Relaxed structures from a DFT study of these cases:
- MoO2Cl2 adsorbed on a full inhibitor layer of (dimethylamino)trimethylsilane (bound by SiMe3(NMe2) + H* → SiC3H9* + C2H7N; 2.3 per nm²) on hydroxylated rutile SnO2(110), with 4.7 terminal OH and 4.7 bridging OH per nm²
- the reaction O-H* + MoO2Cl2 → O-MoO2Cl* + HCl at a full inhibitor layer of (dimethylamino)trimethylsilane (bound by SiMe3(NMe2) + H* → SiC3H9* + C2H7N; 2.3 per nm²) on hydroxylated rutile SnO2(110), with 4.7 terminal OH and 4.7 bridging OH per nm²
- the reaction O-[C3H9Si]* + MoO2Cl2 → O-MoO2Cl* + [C3H9Si]Cl at a full inhibitor layer of (dimethylamino)trimethylsilane (bound by SiMe3(NMe2) + H* → SiC3H9* + C2H7N; 2.3 per nm²) on hydroxylated rutile SnO2(110), with 4.7 terminal OH and 4.7 bridging OH per nm²
- MoO2Cl2 adsorbed on a full inhibitor layer of (dimethylamino)trimethylsilane (bound by SiMe3(NMe2) + H* → SiC3H9* + C2H7N; 2.3 per nm²), less one molecule per cell, on hydroxylated rutile SnO2(110), with 4.7 terminal OH and 4.7 bridging OH per nm²
- the reaction O-H* + MoO2Cl2 → O-MoO2Cl* + HCl at a full inhibitor layer of (dimethylamino)trimethylsilane (bound by SiMe3(NMe2) + H* → SiC3H9* + C2H7N; 2.3 per nm²), less one molecule per cell, on hydroxylated rutile SnO2(110), with 4.7 terminal OH and 4.7 bridging OH per nm²
- the reaction O-[C3H9Si]* + MoO2Cl2 → O-MoOCl2(O[C3H9Si])* at a full inhibitor layer of (dimethylamino)trimethylsilane (bound by SiMe3(NMe2) + H* → SiC3H9* + C2H7N; 2.3 per nm²), less one molecule per cell, on hydroxylated rutile SnO2(110), with 4.7 terminal OH and 4.7 bridging OH per nm²

They can include metastable forms and reference structures, such as a clean host or a free molecule. Learned potentials proposed many of the starting structures, and made any amorphous part.

A slab (C6ClH39MoO110Si2Sn48), relaxed in r2SCAN+rVV10 with the first 90 atoms held:
207
Lattice="11.7086 0 0 4.0184 10.9974 0 0 0 32.5" pbc="T T F"
H 0.828 0.143 6.004
H 3.453 1.976 6.006
H 6.062 3.806 6
H 8.692 5.643 6.003
H 11.317 7.475 6.007
H 13.927 9.304 6.001
O 2.922 1.295 6.444
O 5.537 3.125 6.444
O 8.164 4.962 6.444
O 10.786 6.794 6.445
O 13.402 8.622 6.445
O 4.319 10.459 6.444
H 6.565 1.755 6.693
H 9.187 3.588 6.692
H 11.807 5.422 6.694
H 2.718 7.256 6.695
H 5.341 9.089 6.694
H 7.963 10.921 6.693
O 7.095 1.01 7.107
O 9.716 2.843 7.107
O 12.337 4.676 7.109
O 3.249 6.51 7.108
O 5.871 8.343 7.108
O 8.492 10.176 7.108
O 9.669 0.12 8.24
O 12.29 1.953 8.241
O 3.202 3.786 8.242
O 5.824 5.619 8.24
O 8.445 7.452 8.241
O 11.066 9.284 8.242
Sn 2.659 1.777 8.392
Sn 5.279 3.61 8.392
Sn 7.901 5.443 8.391
Sn 10.522 7.275 8.392
Sn 13.143 9.109 8.392
Sn 4.056 10.942 8.392
Sn 8.5 1.793 8.464
Sn 11.122 3.626 8.466
Sn 2.034 5.459 8.466
Sn 4.655 7.292 8.465
Sn 7.277 9.125 8.466
Sn 9.898 10.958 8.466
O 4.719 1.633 8.638
O 7.339 3.466 8.635
O 9.961 5.299 8.638
O 12.582 7.132 8.639
O 3.494 8.965 8.635
O 6.116 10.798 8.637
O 7.262 0.776 9.745
O 9.883 2.609 9.745
O 12.504 4.442 9.746
O 3.417 6.274 9.745
O 6.038 8.107 9.745
O 8.659 9.94 9.746
O 11.658 0.071 10.449
O 2.571 1.904 10.45
O 5.192 3.738 10.449
O 7.813 5.571 10.449
O 10.434 7.403 10.45
O 13.055 9.236 10.45
Sn 1.314 0.911 11.747
O 5.114 1.058 11.712
Sn 3.936 2.744 11.747
O 7.735 2.891 11.712
Sn 6.556 4.577 11.747
O 10.356 4.724 11.713
Sn 9.178 6.41 11.747
O 12.977 6.557 11.713
Sn 11.799 8.243 11.747
O 3.89 8.39 11.713
Sn 14.42 10.076 11.748
O 6.511 10.223 11.714
Sn 7.173 0.905 11.802
Sn 9.794 2.737 11.802
Sn 12.415 4.57 11.802
Sn 3.328 6.403 11.802
Sn 5.949 8.236 11.802
Sn 8.57 10.069 11.803
O 9.226 0.759 11.857
O 11.847 2.592 11.857
O 2.76 4.425 11.858
O 5.381 6.258 11.858
O 8.002 8.091 11.858
O 10.623 9.924 11.857
O 2.657 1.782 13.054
O 5.278 3.615 13.054
O 7.899 5.448 13.054
O 10.52 7.281 13.055
O 13.141 9.114 13.055
O 4.054 10.947 13.054
O 9.747 2.803 13.85
O 12.362 4.633 13.845
O 3.284 6.475 13.841
O 5.905 8.309 13.849
O 7.126 0.967 13.852
O 8.524 10.134 13.853
O 8.417 7.493 15.047
Sn 11.7 0.017 15.108
O 9.649 0.162 15.064
Sn 2.607 1.849 15.103
O 12.263 1.994 15.053
Sn 5.232 3.68 15.092
O 3.175 3.829 15.055
Sn 7.854 5.514 15.101
Sn 13.706 5.511 15.135
O 5.8 5.664 15.05
Sn 4.63 7.348 15.147
Sn 10.47 7.349 15.098
Sn 13.093 9.182 15.096
O 11.037 9.329 15.062
Sn 5.837 0.01 15.17
O 4.662 1.694 15.174
Sn 8.47 1.844 15.159
O 7.292 3.53 15.183
Sn 11.084 3.674 15.162
O 9.912 5.362 15.181
O 12.529 7.197 15.178
O 3.446 9.031 15.193
Sn 7.247 9.175 15.161
O 6.065 10.86 15.197
O 7.206 0.857 16.449
O 12.457 4.524 16.443
O 3.352 6.373 16.424
O 9.839 2.678 16.464
O 5.975 8.21 16.464
O 8.582 10.016 16.477
O 5.163 3.773 17.134
O 11.642 0.124 17.182
O 2.521 1.941 17.166
O 7.779 5.638 17.155
O 10.386 7.461 17.152
O 13.02 9.292 17.152
O 5.039 1.101 18.209
O 7.713 2.957 18.278
O 10.321 4.779 18.257
O 12.952 6.636 18.26
O 3.857 8.467 18.349
Sn 3.912 2.788 18.419
Sn 6.534 4.604 18.419
Sn 9.157 6.442 18.443
Sn 11.762 8.288 18.422
Sn 14.373 10.132 18.43
Sn 1.291 0.953 18.471
Sn 7.11 0.986 18.5
Sn 9.761 2.797 18.543
Sn 12.376 4.649 18.495
O 5.345 6.256 18.515
Sn 3.289 6.469 18.462
Sn 5.911 8.252 18.53
O 6.443 10.243 18.465
O 9.176 0.8 18.628
O 2.743 4.465 18.617
O 10.601 9.96 18.638
Sn 8.527 10.129 18.56
O 11.848 2.643 18.665
O 7.987 8.122 18.67
O 11.649 0.04 19.787
O 2.693 1.762 19.81
O 5.305 3.579 19.77
O 7.922 5.406 19.792
O 10.573 7.229 19.783
O 13.117 9.135 19.787
H 3.233 1.043 20.239
H 5.839 2.807 20.172
H 8.438 4.676 20.233
H 11.12 6.49 20.197
H 13.62 8.492 20.329
O 6.705 1.471 20.409
O 12.207 5.228 20.424
O 3.122 6.87 20.449
O 9.53 3.28 20.466
O 5.688 8.076 20.536
O 8.412 10.677 20.491
H 4.061 10.573 20.646
H 6.052 0.824 20.726
H 2.6 6.19 20.905
H 11.878 4.521 20.993
H 12.295 2.451 21.571
H 7.764 7.777 21.568
H 9.724 0.294 21.657
H 9.476 8.028 21.937
O 3.543 9.314 21.865
Si 9.831 2.751 22.013
Mo 4.56 7.931 21.969
H 8.167 0.965 22.127
Si 8.31 10.162 22.079
H 5.869 10.732 22.147
C 8.458 8.316 22.212
C 9.237 1.023 22.306
C 11.671 2.793 22.403
H 2.869 1.054 22.734
H 12.048 3.764 22.741
H 10.702 10.47 22.708
C 6.758 10.964 22.736
H 7.846 3.922 22.912
H 9.25 4.993 22.916
H 5.783 0.968 23.007
C 9.743 10.875 23.04
C 8.922 3.965 23.097
Cl 3.616 6.101 23.109
H 11.855 2.099 23.228
H 8.278 8 23.242
O 5.607 8.253 23.249
H 9.442 0.723 23.337
H 6.549 10.652 23.76
H 9.623 10.591 24.09
H 9.083 3.75 24.157

A slab (C6Cl2H40MoO110Si2Sn48), relaxed in r2SCAN+rVV10 with the first 90 atoms held:
209
Lattice="11.7086 0 0 4.0184 10.9974 0 0 0 32.5" pbc="T T F"
H 0.828 0.143 6.004
H 3.453 1.976 6.006
H 6.062 3.806 6
H 8.692 5.643 6.003
H 11.317 7.475 6.007
H 13.927 9.304 6.001
O 2.922 1.295 6.444
O 5.537 3.125 6.444
O 8.164 4.962 6.444
O 10.786 6.794 6.445
O 13.402 8.622 6.445
O 4.319 10.459 6.444
H 6.565 1.755 6.693
H 9.187 3.588 6.692
H 11.807 5.422 6.694
H 2.718 7.256 6.695
H 5.341 9.089 6.694
H 7.963 10.921 6.693
O 7.095 1.01 7.107
O 9.716 2.843 7.107
O 12.337 4.676 7.109
O 3.249 6.51 7.108
O 5.871 8.343 7.108
O 8.492 10.176 7.108
O 9.669 0.12 8.24
O 12.29 1.953 8.241
O 3.202 3.786 8.242
O 5.824 5.619 8.24
O 8.445 7.452 8.241
O 11.066 9.284 8.242
Sn 2.659 1.777 8.392
Sn 5.279 3.61 8.392
Sn 7.901 5.443 8.391
Sn 10.522 7.275 8.392
Sn 13.143 9.109 8.392
Sn 4.056 10.942 8.392
Sn 8.5 1.793 8.464
Sn 11.122 3.626 8.466
Sn 2.034 5.459 8.466
Sn 4.655 7.292 8.465
Sn 7.277 9.125 8.466
Sn 9.898 10.958 8.466
O 4.719 1.633 8.638
O 7.339 3.466 8.635
O 9.961 5.299 8.638
O 12.582 7.132 8.639
O 3.494 8.965 8.635
O 6.116 10.798 8.637
O 7.262 0.776 9.745
O 9.883 2.609 9.745
O 12.504 4.442 9.746
O 3.417 6.274 9.745
O 6.038 8.107 9.745
O 8.659 9.94 9.746
O 11.658 0.071 10.449
O 2.571 1.904 10.45
O 5.192 3.738 10.449
O 7.813 5.571 10.449
O 10.434 7.403 10.45
O 13.055 9.236 10.45
Sn 1.314 0.911 11.747
O 5.114 1.058 11.712
Sn 3.936 2.744 11.747
O 7.735 2.891 11.712
Sn 6.556 4.577 11.747
O 10.356 4.724 11.713
Sn 9.178 6.41 11.747
O 12.977 6.557 11.713
Sn 11.799 8.243 11.747
O 3.89 8.39 11.713
Sn 14.42 10.076 11.748
O 6.511 10.223 11.714
Sn 7.173 0.905 11.802
Sn 9.794 2.737 11.802
Sn 12.415 4.57 11.802
Sn 3.328 6.403 11.802
Sn 5.949 8.236 11.802
Sn 8.57 10.069 11.803
O 9.226 0.759 11.857
O 11.847 2.592 11.857
O 2.76 4.425 11.858
O 5.381 6.258 11.858
O 8.002 8.091 11.858
O 10.623 9.924 11.857
O 2.657 1.782 13.054
O 5.278 3.615 13.054
O 7.899 5.448 13.054
O 10.52 7.281 13.055
O 13.141 9.114 13.055
O 4.054 10.947 13.054
O 9.746 2.805 13.846
O 12.366 4.636 13.844
O 3.285 6.469 13.845
O 5.907 8.299 13.85
O 7.124 0.966 13.852
O 8.528 10.133 13.852
O 12.263 1.997 15.048
Sn 11.699 0.013 15.098
O 9.642 0.164 15.055
Sn 2.61 1.847 15.099
Sn 5.232 3.682 15.097
Sn 11.087 3.673 15.149
O 3.177 3.828 15.053
Sn 7.852 5.512 15.102
Sn 13.71 5.51 15.14
O 5.798 5.661 15.059
Sn 10.476 7.349 15.102
O 8.423 7.488 15.069
Sn 13.093 9.182 15.101
O 11.041 9.329 15.06
Sn 5.845 0.013 15.172
O 4.669 1.698 15.178
Sn 8.466 1.843 15.15
O 7.29 3.529 15.179
O 9.912 5.362 15.192
O 12.532 7.195 15.181
Sn 4.62 7.344 15.161
O 3.44 9.025 15.17
Sn 7.248 9.176 15.162
O 6.067 10.86 15.18
O 12.436 4.547 16.442
O 7.207 0.885 16.465
O 9.809 2.715 16.452
O 3.344 6.345 16.451
O 5.978 8.189 16.45
O 8.61 10.014 16.462
O 11.623 0.111 17.142
O 2.54 1.958 17.149
O 5.181 3.776 17.155
O 7.785 5.593 17.165
O 10.42 7.445 17.166
O 13.011 9.282 17.16
O 3.819 8.428 18.22
O 5.072 1.101 18.252
O 6.48 10.279 18.29
Sn 1.294 0.933 18.431
Sn 3.923 2.77 18.42
O 7.748 2.973 18.407
O 10.318 4.787 18.401
Sn 9.139 6.468 18.418
O 12.907 6.587 18.373
Sn 14.396 10.112 18.431
Sn 7.133 0.978 18.529
O 11.847 2.603 18.496
Sn 9.788 2.773 18.512
Sn 6.523 4.615 18.455
Sn 12.377 4.605 18.488
Sn 3.278 6.462 18.513
Sn 5.886 8.305 18.51
Sn 11.777 8.29 18.456
Sn 8.531 10.125 18.543
O 9.204 0.787 18.631
O 5.346 6.284 18.622
O 7.955 8.133 18.593
O 10.617 9.967 18.647
O 2.752 4.452 18.652
O 2.696 1.752 19.774
O 5.311 3.561 19.796
O 7.837 5.557 19.769
O 10.437 7.38 19.774
O 13.174 9.077 19.805
O 4.081 10.894 19.769
H 5.844 2.802 20.205
H 13.709 8.347 20.234
H 4.606 10.13 20.19
H 3.182 1.037 20.261
O 5.483 8.769 20.428
O 6.794 1.451 20.459
O 9.969 2.963 20.532
O 12.264 4.625 20.53
O 3.097 6.997 20.464
O 8.295 10.548 20.485
H 8.274 5.223 20.575
H 10.596 6.833 20.574
H 6.228 0.768 20.848
H 4.864 8.107 20.78
H 12.985 4.075 20.881
H 2.673 6.331 21.02
H 8.045 7.563 21.201
O 9.875 5.439 21.52
H 10.896 9.525 21.814
H 8.797 0.567 21.896
Mo 10.62 3.935 21.919
Si 8.429 9.88 22.008
C 7.92 8.093 22.143
Cl 12.376 2.235 22.216
H 6.873 8 22.427
H 10.44 0.291 22.492
C 10.22 9.989 22.539
H 6.549 0.012 22.707
C 9.396 0.387 22.792
H 6.318 10.88 22.812
H 8.535 7.586 22.891
H 3.639 0.995 23.088
C 7.368 10.939 23.109
O 9.577 3.217 23.213
H 13.085 10.439 23.232
Cl 12.036 5.15 23.437
H 10.348 9.455 23.485
H 6.782 2.206 23.695
Si 9.192 1.767 24.014
H 7.436 10.599 24.146
C 7.429 2.006 24.553
H 7.049 1.115 25.058
H 11.396 1.613 25.085
H 7.341 2.847 25.243
C 10.366 1.653 25.443
H 10.172 0.752 26.03
H 10.268 2.516 26.105
